DFT-PBE run on orthorhombic Sc2InN3 (space group Immm, no. 71) finished: cell volume per atom = 12.0 Å^3/atom
SevenNet-l3i5 (machine-learned potential) run on tetragonal VPd3 (space group I4/mmm, no. 139) finished: E_f = -0.24 eV/atom
HSE06@PBE run on YGaAl4N6 (space group Cm), +4.5% biaxial strain in the (100) plane finished: computed smallest direct gap = 3.731 eV
DFT-r2SCAN run on tetragonal ordered Zr0.75Ti0.25O2 (space group I-42m, no. 121) finished: computed E_gap = 3.97 eV